HSE06 ΔSCF on r²SCAN+rVV10 geometries predicts that a surface Hf atom (bonded to 6 O; 0.9 Å below the adsorbate-free surface's top heavy atom) beside intact adsorbed BCl3 on clean (001) face of HfO2 in the monoclinic phase (adsorption density 0.95 nm⁻²) (remark: its lab check passed, but had no case like this; the surface is metastable, as it has a lower form; its calibration, in a metal, may not carry over; at best metastable, as a reacted form is lower; a bond of the surface opens; less sure for a transition metal in a compound) has a Hf 4f7/2 binding energy (referenced to the vacuum level of the adsorbate-free surface, calibrated to one measured line) of 22.09 eV.